First-principles data

The titanium interstitial in monoclinic hafnia (P2₁/c) (charge +4, atom: Hf with 7 O at 1.96 to 2.38 Å and 1 Ti at 2.62 Å, 2.6 Å from the defect) was studied in PBEsol ΔSCF on r²SCAN geometries (remark: such values missed their lab check, which had only other elements; the frozen core may make Hf's shifts 10 to 20% too large), where its Hf 4f core-level shift relative to the perfect crystal equals 0.90 eV.